Simulation summary

## In₅Te₆ (C2/m, monoclinic), biaxially strained by -4.5% in the (010) plane
r2SCAN+rVV10+SOC results
volume: 29.0 Å³/atom

## Ni₃Au₂AgGa₂ (Amm2, orthorhombic)
PET-OMat-S (machine-learned potential) results
volume: 14.6 Å³/atom

## MgSn₂P₂ (R-3m, rhombohedral)
GGA-PBEsol results
volume: 21.8 Å³/atom

## BaLaAlO₄ (I4mm, tetragonal)
r²SCAN results
volume: 13.6 Å³/atom